Calculated properties

| crystal | case | method | remark | result |
|---|---|---|---|---|
| amorphous Si3N4 with 4.3 NH2 and 4.3 NH per nm² | reaction Mo(CO)6 → Mo(CO)5* + CO at a full inhibitor layer of butylamine (bound by BuNH2 → C4H11N*; 1.7 per nm²), 1.16 nm² cell | r2SCAN+rVV10 | one patch of a glass that a learned potential made; the reference layer relaxed to a lower form; the slab has a lower form | net Bader charge of the reacting N atom at the TS -1.50 e; net Bader charge of the reacting Mo atom at the TS 1.45 e; net Bader charge of the reacting C atom at the TS 1.10 e |
| bare TiN(100) | reaction [C6H6N]* + Ru(tmm)(CO)3 → [C6H6N]Ru(tmm)(CO)2* + CO (Ru(tmm)(CO)3 = tricarbonyl(trimethylenemethane)ruthenium) at a full inhibitor layer of aniline (bound by aniline → C6H6N* + ½ H2; 4.5 per nm²), less one molecule per cell,, 1.78 nm² cell | r2SCAN+rVV10 | an unconfirmed saddle | net Bader charge of the reacting N atom at the TS -1.25 e; net Bader charge of the reacting Ru atom at the TS 0.89 e; net Bader charge of the reacting C atom at the TS 1.14 e |
| pristine Mo(110) | reaction [C4H4N]* + Mo(CO)6 → [C4H4N]Mo(CO)5* + CO at a full inhibitor layer of pyrrole (bound by pyrrole → C4H4N* + ½ H2; 4.6 per nm²), surface cell area 1.54 nm² | r2SCAN+rVV10 | - | net Bader charge of the reacting N atom at the TS -1.14 e; net Bader charge of the reacting Mo atom at the TS 1.41 e; net Bader charge of the reacting C atom at the TS 1.14 e |
| otherwise adsorbate-free AlN(10-10) surface | reaction In(CH3)3(g) + NH2* → NH(In(CH3)2)* + CH4(g) (exchange with a surface group; the two bonds swap partners) at a surface Al atom, N-H at a neighbouring site, 1.23 nm² periodic surface cell | r2SCAN+rVV10 | the reference surface relaxed to a lower form; the surface rearranged as it relaxed | net Bader charge of the reacting N atom at the saddle point -1.82 e; net Bader charge of the reacting H atom at the saddle point 0.32 e; net Bader charge of the reacting In atom at the saddle point 1.43 e; net Bader charge of the reacting C atom at the saddle point -0.38 e |